We ran PET-OMat-S (machine-learned potential) on tetragonal LaAg₄Zn₂ (No. 139) and found that its VRH shear modulus G is 21.36 GPa, its VRH Young's modulus is 58.79 GPa, its C11 is 109.9 GPa, its C12 is 82.91 GPa, its C13 is 45.90 GPa and its C33 is 144.3 GPa.
When orthorhombic Mn₂B₂Si (No. 65) is calculated with r2SCAN, the distance from silicon to the furthest atom in its first coordination sphere is 2.193 Å.
We ran OFR2 on Rh2CuAl4 (P4/mmm) (remark: doubtful) and found that its density of states N(E) averaged over approximately E_F ± 0.2 eV is 0.396 states/eV per atom.
We ran LDA on cubic WMnFeAl (No. 216) and found that its density of states N(E) averaged over approximately E_F ± 0.2 eV is 0.259 states/eV per atom and its average band velocity magnitude at E_F is 2.264 10⁵ m/s.